Computed values

(10-14) facet of CoCl2, reaction Co(CH3)* + Cl* → Co vacancy + CoCl(CH3)(g) at a top Co atom (originally bonded to 5 Cl), 1.49 nm^2 surface supercell; r2SCAN+rVV10 (remark: not checked against measurements; another spin state is close in energy); energy to desorb the etch product 2.27 eV
lone scandium atom on a free-standing one-layer 1H-NbS2 membrane with one vacant S column (two S atoms missing), at the energy maximum along the penetration reaction coordinate; rev-vdW-DF2; ΔE_def(sheet) 3.90 eV
electron-impact fragmentation of PtO(OH)2 gas into the cation Pt(OH)2⁺ and the atomic anion O⁻; r2SCAN-D4//ωB97X-D3(BJ) (remark: not checked against measurements; a ground state's spin is unsure); Eth (thermochemical, 0 K) 11.41 eV
reaction Ru(cymene)* + O* → Ru* + cyclo[C(CH(CH3)2)CHCHC(CH3)(O)CHCH]* on Ru(10-11), cymene: p-cymene; RPBE//rev-vdW-DF2 (remark: the saddle is only one stage's, and another may be higher; DFT didn't follow the whole path); Ea relative to separately adsorbed reactants 2.96 eV
a-Si3N4 with 4.3 NH2/nm² and 4.3 NH/nm², tricarbonyl(trimethylenemethane)ruthenium adsorbed on a full inhibitor layer of butanoic acid (bound by nPrCOOH + NH2* → C4H7O2* + NH3; 4.3 per nm²), less one molecule per cell,, A = 1.16 nm², P = 10 Pa; transition-state theory on optB88-vdW//r2SCAN+rVV10 (remark: not checked against measurements; one patch of a glass that a learned potential made; the slab has a lower form; with estimated vibrations); log10 θ_mol,eq (fractional, non-reactive) at 250 °C -7.0
clean (100) surface of TiN, reaction [C4H9S]* + Mo(C6H6)2 → [C4H9S]Mo(C6H6)* + C6H6 at a full inhibitor layer of butanethiol (bound by BuSH → C4H9S* + ½ H2; 5.6 per nm²), A = 1.78 nm², P = 10 Pa; transition-state theory on rev-vdW-DF2//r2SCAN+rVV10 (remark: not checked against measurements; a structure isn't fully relaxed; from a constrained structure, not a true saddle; its electronic state is in doubt; the reference layer relaxed to a lower form; with estimated vibrations); log10 of the reactive uptake coefficient at 250 °C -58.9
aqueous [Ru(C3H4N2)(H2O)5]²⁺ ion, octahedral, singlet, ligand bound by 1 ring N, protonated at ring N; ligand, in any protonation state: imidazole; B3LYP-D4/C-PCM with no outer waters; largest harmonic vibrational wave number ν̃ 3811 1/cm
wurtzite Al0.67Sc0.33N doped with O (12.5% of anion sites), charge-compensated by cation vacancies (4.17% of cation sites), σ = 0, Al30Sc16N42O6 SQS (one configuration), homogeneous P reversal, wurtzite → h-BN-like → inverted wurtzite; r²SCAN; spontaneous polarisation along c, taken as half the switched charge 101.6 μC/cm²
Al3Sc (scandium trialuminide) [Pm-3m], chlorine in an interstitial position, P_Cl2 = 1 bar, solid solution only, compounds not considered; r2SCAN+rVV10 on rescaled r2SCAN geometries (remark: not checked against measurements); log₁₀ solubility of Cl (Cl/host atomic ratio) at 100 °C -47.3; log₁₀ solubility of Cl (Cl/host atomic ratio) at 400 °C -27.7; log₁₀ solubility of Cl (Cl/host atomic ratio) at 800 °C -18.6
gas-phase reaction HfCpCl3 + Si(OH)(OSiH3)3 → Hf(OSi(OSiH3)3)Cl3 + CpH, second reactant: a molecular model of a lone silanol; surface modeled: silica; ωB97M-V//ωB97X-D3(BJ) (remark: not checked against measurements); 298 K reaction enthalpy 6.8 kJ mol⁻¹; Gibbs free energy change for the reaction at 100 °C and 1 bar 19.1 kJ mol⁻¹; Gibbs free energy change for the reaction at 200 °C and 1 bar 22.9 kJ mol⁻¹; Gibbs free energy change for the reaction at 300 °C and 1 bar 26.8 kJ mol⁻¹; Gibbs free energy change for the reaction at 400 °C and 1 bar 30.7 kJ mol⁻¹
near-interfacial In DB backed by one O and two P in the Al2O3/InP(001) heterostructure (In-terminated substrate), 0.3 Å from interface 2 on the InP side, bottom cation-terminated InP(001) surface in contact with Al2O3; TASK (remark: one site in one model; a metastable level in HSE06; the defect moves or rebonds away from this site; the same calculation in HSE06 failed its lab check on Si and SiC); +1/0 CTL relative to the InP VBM 1.36 eV
gaseous ZrF4(SMe2)⁺, doublet, in loosely held pieces, cation of: (dimethyl sulfide)tetrafluorozirconium; ωB97X-D3(BJ); charge on the Zr atom from Hirshfeld population analysis (HPA) 1.09 e; lowest F Hirshfeld atomic charge -0.27 e; most positive fluorine Hirshfeld atomic charge -0.24 e; Zr Hirshfeld spin population 0.00; lowest spin population on an individual fluorine atom from Hirshfeld analysis 0.00; maximum Hirshfeld spin population on a single F atom 0.03
adsorbate-free Mo(110) against non-crystalline Si3N4 with 4.3 NH2 and 4.3 NH per square nanometre, initial uptake of MoCl5 after the inhibitor hexafluoroacetylacetone (enol) (100 Pa; a full layer wherever it stays), precursor partial pressure 10 Pa; transition-state theory on r2SCAN+rVV10 (no better than guessing on published processes) (remark: this method missed its lab check on sticking probabilities; first steps on ideal surfaces, not a film's selectivity; one patch of a glass that a learned potential made; the slab has a lower form; this approach missed its lab check on selectivity; uptake on Mo(110) is rough; uptake on Si3N4 is rough); log10 uptake rate on Mo(110) minus log10 uptake rate on Si3N4 at 250 °C 4.1
aqueous cleavage of the Si-O bond of Si(OH)-O at a corner of the cage Si4O6, whose other corners bear H (a cluster model of SiO2) by F⁻, 3 extra explicit H2O, [etchant] = 1 M, associative pathway; ωB97M-V/C-PCM//B3LYP-D4 (remark: this method missed its lab check); free energy of the pre-reaction complex with respect to the isolated reactants at 25 °C 10.2 kJ mol⁻¹; ΔG_TS1 relative to the sum of the isolated reactants (Si–F bond making, T = 25 °C) 30.0 kJ mol⁻¹; ΔG(INT) vs. separated reactants (adduct, 25 °C) -3.8 kJ mol⁻¹; Gibbs energy at 25 °C of the second transition state, where the silicon–oxygen bond breaks, referenced to infinitely separated reactants 4.4 kJ mol⁻¹; product-complex free energy at 25 °C, referenced to the free reactants -60.5 kJ mol⁻¹
gas-phase dissociation GeCl2(NEt2) → GeCl(NEt2) + Cl; r2SCAN-D4//ωB97X-D3(BJ) (remark: not checked against measurements); BDE(0 K) 2.21 eV
rutile SnO2 [P42/mnm], interstitial O, charge +1, spin 1/2, about C1 symmetry, nucleus: Sn with 6 O at 2.04 to 2.09 Å, 3.41 Å from the atom with the most spin; DD-PBE0 on HSE06 geometries (remark: the isotropic part lacks core polarization); ¹¹⁹Sn isotropic hyperfine parameter -5.11 MHz; anisotropic ¹¹⁹Sn hyperfine coupling constant b (A∥ = a + 2b) -0.70 MHz
HfO2 (hafnia) [P42/nmc], hafnium-site aluminum; DD-RSH-CAM; r_min(Al–O), charge state q = +1 1.80 angstrom; distance of the Al atom from the lattice site, charge +1 0.58 angstrom; r_min(Al–O), charge state q = -1 1.82 angstrom; distance of the Al atom from the lattice site, charge -1 0.00 angstrom
step c-[CH(O)CH2CH2CHCHCH2CH2CH](ad) → cod(ad) + O(ad) on the (211) facet of Rh, cod: 1,5-cyclooctadiene; harmonic transition-state theory on rev-vdW-DF2 (remark: this method missed its lab check on barriers); log₁₀ of the forward rate constant kf (s⁻¹) at 200 °C 4.7; log₁₀ of the forward rate constant kf (s⁻¹) at 300 °C 6.2; log₁₀ of the forward rate constant kf (s⁻¹) at 400 °C 7.3; log10 of the reverse rate coefficient in s⁻¹ per surface site at 300 °C, for unit coverages of the reacting species -1.1
homogeneous gas reaction in which MoO2F2 and Al(CH3)3 swap ligands to yield MoO2(CH3)F and Al(CH3)2F; PW6B95-D3(BJ)//ωB97X-D3(BJ) (remark: not checked against measurements); 298 K reaction enthalpy -79.8 kJ mol⁻¹
β-silicon carbide, vacancy on the silicon sublattice, total magnetization (μB): 0 for q = 0, 1 for q = -1, metastable minimum for q = -1; HISS (remark: the spin is unsure; may be a broken-symmetry spin state; such values missed their lab check); vertical emission energy for radiative electron capture at charge state 0 0.36 eV; Franck-Condon photoionization energy for electron release from charge -1 1.08 eV; photon energy of vertical emission on hole capture at charge -1, if radiative 1.67 eV; vertical optical ionization energy, hole to the valence band, initial charge state 0 2.39 eV
MoZrSi [Pnma], r²SCAN geometry, b < a < c setting; r2SCAN with spin–orbit coupling + Boltzmann transport with a constant mean free path (remark: not checked against measurements); orbital contribution to the transverse MR ratio (3-axis avg., B·λ = 100 T·nm) 4.0 %; orbital contribution to the transverse MR ratio (3-axis avg., B·λ = 1000 T·nm) 89 %; three-axis-averaged longitudinal orbital magnetoresistance at Bλ = 100 T·nm 1.2 %; three-axis-averaged longitudinal orbital magnetoresistance at Bλ = 1000 T·nm 20 %
fcc copper, cobalt–vacancy defect pair (Co_Cu–V_Cu), lowest-energy state along the hop path; RPBE (remark: a rival form or path lies close; the same calculation in PBEsol missed its lab check); defect relaxation volume -4.8 Å³
Mo/Au(111) (single adatom, B step, triangular microfacet); transition-state theory on PBEsol with r2SCAN+rVV10's prefactor (remark: the same calculation in r2SCAN+rVV10 missed its lab check on barriers; the adatom is metastable, as it's lower once it enters or rearranges the surface; the prefactor is assumed, and may be tenfold off; only a scale, as the barrier is under 3 kT); push-out rate per path for descending the step at 25 °C 6.7e+11 s⁻¹; push-out rate per path for descending the step at 100 °C 7.5e+11 s⁻¹; push-out rate per path for descending the step at 250 °C 8.7e+11 s⁻¹; push-out rate per path for descending the step at 400 °C 9.4e+11 s⁻¹
bare C54-TiSi2(001), reaction HfCl4 → HfCl3* + Cl* at a full inhibitor layer of acetylacetone (enol) (bound by Hacac → C5H7O2* + H*; 2.6 per nm²), less one molecule per cell,, 1.57 nm² cell, gas at 10 Pa; transition-state theory on rev-vdW-DF2//r2SCAN+rVV10 (remark: not checked against measurements; from a constrained structure, not a true saddle; the product can fall back, so it assumes a further step that takes 1 s; the slab has a lower form; with estimated vibrations); log10 of the site-normalized net reaction rate in s⁻¹ at 150 °C, with competing channels neglected -2.8; log10 of the site-normalized net reaction rate in s⁻¹ at 250 °C, with competing channels neglected -2.3; log10 of the site-normalized net reaction rate in s⁻¹ at 350 °C, with competing channels neglected -1.9
CaMo6S8 [R-3], r2SCAN structure; HSE06 + Boltzmann transport with a constant mean free path (remark: the same calculation in r2SCAN missed its lab check); effective carrier density derived from the magnitude of the averaged Hall coefficient at 295 K 0.586 ×10²² cm⁻³; Hall mobility at 295 K normalized to a 1 nm mean free path 2.50 cm² V⁻¹ s⁻¹
isolated system of one neutral chromium atom and one neutral osmium atom, vs. Ecm, classical scattering on the repulsive part of V(r), lowest state found; scalar-relativistic ωB97M-V (remark: not checked against measurements); diffusion cross section at 100 eV 3.90 Å²; diffusion cross section at 300 eV 2.61 Å²; diffusion cross section at 1000 eV 1.53 Å²; diffusion cross section at 3000 eV 0.844 Å²
gaseous Al, name: aluminium atom; ωB97M-V//ωB97X-D3(BJ) (remark: not checked against measurements); adiabatic ionization energy 5.66 eV
amorphous multicomponent oxide with In, Ga and Zn cations in a mole ratio of 1:3:2, O atom (bonded to 2 Ga and 1 Zn; 3.40 Å from the defect) at an O vacancy (charge 0; the missing O was bonded to 1 In, 1 Ga and 1 Zn; nearest metals Zn at 1.7 Å, In at 2.0 Å, Ga at 2.6 Å, Zn at 3.2 Å and Ga at 3.6 Å); LAK on r2SCAN geometries (remark: such values missed their lab check; a learned potential made the glass); ¹⁷O NMR quadrupolar coupling parameter C_Q 3.49 MHz
isolated system of one neutral iron atom and one neutral gallium atom, unrestricted formalism, lowest electronic state obtained; scalar-relativistic Hartree-Fock (remark: unlike r2SCAN's); Nα − Nβ at R = 0.8 Å 3; Nα − Nβ at R = 0.9 Å 3; Nα − Nβ at R = 1.1 Å 3; Nα − Nβ at R = 1.3 Å 5; Nα − Nβ at R = 1.4 Å 5; Nα − Nβ at R = 1.5 Å 5
reaction 2 Co(acac)2(g) + 9 Al(N(CH3)2)3(g) → Co2Al9(s) + 4 CH3CHCH2(g) + 19 CH3NCH2(g) + 4 C2H4(g) + 8 HCN(g) + 8 CO(g) + 47/2 H2(g), acac: acetylacetonate; ωB97M-V with measured sublimation enthalpies and rev-vdW-DF2's formation energy of the solid (remark: this method missed its lab check); ΔHr at 298 K 49.70 eV
loss of one Cl atom from adsorbed Al(CH3)Cl2 to the surface, forming Al(CH3)Cl* and Cl*, on Al-terminated CuAl2(001) (θ phase); harmonic transition-state theory on r2SCAN+rVV10//rev-vdW-DF2 (remark: the same calculation in rev-vdW-DF2 missed its lab check on barriers); log₁₀ of the forward rate constant kf (s⁻¹) at 200 °C 9.4; log₁₀ of the forward rate constant kf (s⁻¹) at 300 °C 10.1; log₁₀ of the forward rate constant kf (s⁻¹) at 400 °C 10.5; log10 of the reverse rate coefficient in s⁻¹ per surface site at 300 °C, for unit coverages of the reacting species 10.5; log10 of the reaction probability per incident gas molecule at 300 °C 0.0
GaCu2Ca2 [Immm], r2SCAN-relaxed structure, a < b < c; r²SCAN; Sharvin conductance per unit area through the (111) plane 0.539 ×10¹⁵ S/m²